Simulation summary

PBEsol predicts that GaAlAs2 [P3m1] (P3m1 chemical order, 50% hetero-pairs) has a configurational energy relative to the ordered P3m1 structure containing 17% unlike pairs of 1.863 meV atom⁻¹. SevenNet-l3i5 (machine-learned potential) gives Sr2MgB2Se6 [C2/m] an isotropic shear modulus μ (Hill approximation) of 11.05 GPa, a Hill Young's modulus EH of 29.58 GPa, a Poisson's ratio (Voigt–Reuss–Hill average) of 0.339, a polycrystalline P-wave velocity of 3.313 km s⁻¹, a polycrystalline transverse sound velocity of 1.636 km s⁻¹ and a Debye temperature (elastic) of 186.0 K. PBEsol predicts that In2GaAlN4 [I-4] (+3% biaxial strain in the (001) plane, other dimensions held) (remark: doubtful) has a static dielectric constant ε0 of 13.5. revPBE predicts that NaAgB2H8 [P3m1] has a calculated electronic band gap of 3.83 eV.